Computed values

Within LDA, Ca3MgF8 (space group Pm-3m) (remark: doubtful: it includes the strain energy of another functional's geometry) is found to have a formation energy referenced to the Fm3̄m phases of CaF₂ and MgF₂ of 27.85 meV atom⁻¹.